Computed values

Al1 Ga1 In2 O6 (P6̄m2), neutral vacant In site (Va_In), calculated in a cell of 40 atoms
functional: DFT (PBE)
avg. 1NN radial relaxation around the defect (+ outward, − inward): 0.172 angstrom
maximum host-atom displacement: 0.182 angstrom

orthorhombic perovskite BaZrS₃, neutral vacant Ba site (Va_Ba), calculated in a cell of 40 atoms
functional: r2SCAN meta-GGA
avg. 1NN radial relaxation around the defect (+ outward, − inward): 0.056 angstrom
maximum host-atom displacement: 0.113 angstrom

B1 Ba1 F2 In1 O3 (P6̄2c), neutral vacant In site (Va_In), calculated in a cell of 48 atoms
functional: DFT (PBEsol)
avg. 1NN radial relaxation around the defect (+ outward, − inward): 0.175 angstrom
maximum host-atom displacement: 0.274 angstrom

Bi2 O2 Se1 (I4/mmm), neutral vacant Bi site (Va_Bi), calculated in a cell of 25 atoms
functional: DFT (PBEsol)
avg. 1NN radial relaxation around the defect (+ outward, − inward): 0.150 angstrom
maximum host-atom displacement: 0.151 angstrom

TiTaCN (R3m), neutral N-on-C antisite, 28-atom cell
functional: r2SCAN meta-GGA
avg. 1NN radial relaxation around the defect (+ outward, − inward): 0.025 angstrom
maximum host-atom displacement: 0.035 angstrom

Mo1 S2 Te2 V1 (P3m1), neutral vacant vanadium site (Va_V), calculated in a cell of 24 atoms
functional: PBE+D3(BJ)
avg. 1NN radial relaxation around the defect (+ outward, − inward): -0.047 angstrom
maximum host-atom displacement: 0.153 angstrom

Cd1 Hg1 S4 Zn2 (P3m1), neutral Zn-on-Cd antisite defect (Zn_Cd), calculated in a cell of 32 atoms
functional: DFT (PBEsol)
avg. 1NN radial relaxation around the defect (+ outward, − inward): -0.146 angstrom
maximum host-atom displacement: 0.206 angstrom

beta-GaS (P63/mmc), neutral Ga vacancy, 32-atom cell
functional: PBE+D3(BJ)
avg. 1NN radial relaxation around the defect (+ outward, − inward): 0.030 angstrom
maximum host-atom displacement: 0.912 angstrom

Mo1 S3 Se1 W1 (P3m1), neutral S-on-Se antisite defect (S_Se), calculated in a cell of 24 atoms
functional: r²SCAN+D3(BJ)
avg. 1NN radial relaxation around the defect (+ outward, − inward): -0.021 angstrom
maximum host-atom displacement: 0.021 angstrom

YAl2N3 (P-3m1), neutral Y-on-Al antisite, 24-atom cell
functional: DFT (PBE)
avg. 1NN radial relaxation around the defect (+ outward, − inward): 0.128 angstrom
maximum host-atom displacement: 0.158 angstrom

Al1 Sb1 (P1), neutral Al-on-Sb antisite defect (Al_Sb) (site 1 of 5), calculated in a cell of 30 atoms
functional: DFT (PBEsol)
avg. 1NN radial relaxation around the defect (+ outward, − inward): -0.115 angstrom
maximum host-atom displacement: 0.269 angstrom

Be4 Ni1 Si1 (F4̄3m), neutral Be-on-Ni antisite defect (Be_Ni), calculated in a cell of 24 atoms
functional: DFT (PBEsol)
avg. 1NN radial relaxation around the defect (+ outward, − inward): 0.008 angstrom
maximum host-atom displacement: 0.052 angstrom

chalcopyrite CuAlSe₂, neutral Cu-on-Al antisite defect (Cu_Al), calculated in a cell of 32 atoms
functional: DFT (PBEsol)
avg. 1NN radial relaxation around the defect (+ outward, − inward): -0.034 angstrom
maximum host-atom displacement: 0.086 angstrom

W3Mo2Si10 (C2/m), neutral Si vacancy (next to 1 Mo, 5 Si and 4 W), 30-atom cell
functional: r2SCAN meta-GGA
avg. 1NN radial relaxation around the defect (+ outward, − inward): -0.019 angstrom
maximum host-atom displacement: 0.127 angstrom

B4 Nb1 Y1 (Pmmm), neutral vacant Nb site (Va_Nb), calculated in a cell of 24 atoms
functional: DFT (PBEsol)
avg. 1NN radial relaxation around the defect (+ outward, − inward): 0.036 angstrom
maximum host-atom displacement: 0.070 angstrom

GaAl4P5 (Imm2), neutral P vacancy (next to 3 Al and 1 Ga), 30-atom cell
functional: r2SCAN meta-GGA
avg. 1NN radial relaxation around the defect (+ outward, − inward): -0.188 angstrom
maximum host-atom displacement: 0.314 angstrom

Ba1 Ge1 O6 Sr1 Zr1 (F4̄3m), neutral Sr-on-Ba antisite defect (Sr_Ba), calculated in a cell of 40 atoms
functional: r2SCAN meta-GGA
avg. 1NN radial relaxation around the defect (+ outward, − inward): -0.031 angstrom
maximum host-atom displacement: 0.031 angstrom

rhombohedral BaTiO₃, neutral vacant Ba site (Va_Ba), calculated in a cell of 35 atoms
functional: DFT (PBEsol)
avg. 1NN radial relaxation around the defect (+ outward, − inward): 0.041 angstrom
maximum host-atom displacement: 0.080 angstrom

ordered ZnS₀.₅Se₀.₅ (R3m), neutral vacant Se site (Va_Se), calculated in a cell of 28 atoms
functional: r2SCAN meta-GGA
avg. 1NN radial relaxation around the defect (+ outward, − inward): -0.301 angstrom
maximum host-atom displacement: 0.603 angstrom

Ru1 Te2 (Pa3̄), neutral vacant Ru site (Va_Ru), calculated in a cell of 24 atoms
functional: r2SCAN meta-GGA
avg. 1NN radial relaxation around the defect (+ outward, − inward): 0.038 angstrom
maximum host-atom displacement: 0.049 angstrom

C3 Ta2 W1 (P2₁/m), neutral W-on-Ta antisite defect (W_Ta) (site 2 of 2), calculated in a cell of 24 atoms
functional: DFT (PBEsol)
avg. 1NN radial relaxation around the defect (+ outward, − inward): -0.011 angstrom
maximum host-atom displacement: 0.051 angstrom

Mo3RuNi2Si3 (P3m1), neutral Si vacancy (next to 1 Ni and 3 Ru), 36-atom cell
functional: DFT (PBE)
avg. 1NN radial relaxation around the defect (+ outward, − inward): -0.359 angstrom
maximum host-atom displacement: 1.267 angstrom

Co2 Ni3 Pt1 Si6 (Pm), neutral Co-on-Si antisite defect (Co_Si) (site 2 of 6), calculated in a cell of 24 atoms
functional: DFT (PBE)
avg. 1NN radial relaxation around the defect (+ outward, − inward): -0.015 angstrom
maximum host-atom displacement: 0.221 angstrom

Cu2InGaO4 (P2/m), neutral O vacancy (next to 1 Cu, 1 Ga and 2 In), 32-atom cell
functional: DFT (PBEsol)
avg. 1NN radial relaxation around the defect (+ outward, − inward): -0.150 angstrom
maximum host-atom displacement: 0.459 angstrom

Al2 In1 P3 (Pmm2), neutral vacant P site (Va_P) (site 4 of 4), calculated in a cell of 24 atoms
functional: r2SCAN meta-GGA
avg. 1NN radial relaxation around the defect (+ outward, − inward): -0.115 angstrom
maximum host-atom displacement: 0.153 angstrom

Al3 As1 Sb2 (Cm), neutral vacant Sb site (Va_Sb), calculated in a cell of 30 atoms
functional: DFT (PBEsol)
avg. 1NN radial relaxation around the defect (+ outward, − inward): -0.352 angstrom
maximum host-atom displacement: 0.703 angstrom

Al2 Ga1 O6 Sc1 (R3), neutral vacant Al site (Va_Al) (site 2 of 2), calculated in a cell of 40 atoms
functional: DFT (PBE)
avg. 1NN radial relaxation around the defect (+ outward, − inward): 0.213 angstrom
maximum host-atom displacement: 0.307 angstrom

Al1 La6 Mg1 (P4/mmm), neutral vacant Al site (Va_Al), calculated in a cell of 32 atoms
functional: DFT (PBEsol)
avg. 1NN radial relaxation around the defect (+ outward, − inward): 0.049 angstrom
maximum host-atom displacement: 0.166 angstrom

C1 N1 Ti2 (P4/mmm), neutral vacant C site (Va_C), calculated in a cell of 32 atoms
functional: DFT (PBEsol)
avg. 1NN radial relaxation around the defect (+ outward, − inward): 0.086 angstrom
maximum host-atom displacement: 0.092 angstrom

WSeTe (P-6m2), neutral Se-on-Te antisite, 24-atom cell
functional: PBE+D3(BJ)
avg. 1NN radial relaxation around the defect (+ outward, − inward): -0.037 angstrom
maximum host-atom displacement: 0.039 angstrom

ilmenite (TiFeO₃), neutral vacant Fe site (Va_Fe), calculated in a cell of 40 atoms
functional: DFT (PBEsol)
avg. 1NN radial relaxation around the defect (+ outward, − inward): 0.115 angstrom
maximum host-atom displacement: 0.151 angstrom

Li1 Na1 O4 Y2 (P2₁), neutral vacant O site (Va_O) (site 1 of 4), calculated in a cell of 32 atoms
functional: DFT (PBEsol)
avg. 1NN radial relaxation around the defect (+ outward, − inward): 0.109 angstrom
maximum host-atom displacement: 0.408 angstrom